DFT results

GAM run on Sr3Pd6Bi2Sb (space group P-3m1), neutral Sb-on-Bi antisite, 36-atom cell, from the pure elements (remark: doubtful: it includes the strain energy of another functional's geometry) finished: formation enthalpy = -0.30 eV